Formula	Space group	Case	Method	Adsorption energy of H by r2SCAN [eV]
Hf$_{2}$GeSi$_{3}$	Amm2	(102) surface plane, slab: large	r2SCAN meta-GGA	-0.50